| formula | symmetry | case | method | near-Fermi-level density of states (DOS, window half-width ≈ 0.4 eV) [states/eV per atom] |
|---|---|---|---|---|
| cerium disulfide | P4/nmm, tetragonal | - | PBEsol | 2.765 |
| C₂₀H₂₀F₆O₄PS₁₂ | P-1, triclinic | uniaxial strain ε = +0.75% along [010] | r2SCAN+D3(BJ) | 0.068 |